Crystal & System & Theory & Remark & Gibbs energy of activation at 80 °C taken as the largest increase from the reactants or any preceding minimum [kJ mol⁻¹] & log₁₀(k_TST/s⁻¹) per bond (80 °C, [etchant] = 1 M) \\
\hline
H₂O₂-induced Ge–Ge bond oxidation in a GeH(GeH₃)F-GeH₃ cluster modeling elemental Ge under aqueous conditions & 3 extra explicit H2O, [etchant] = 1 M, multistep oxidation pathway & ωB97M-V/SMD//B3LYP-D4 & this method missed its lab check; the change with temperature is unreliable; ωB97M-V's barriers for Ge and SiGe are far above those from measured etch rates & 143.0 & -8.3 \\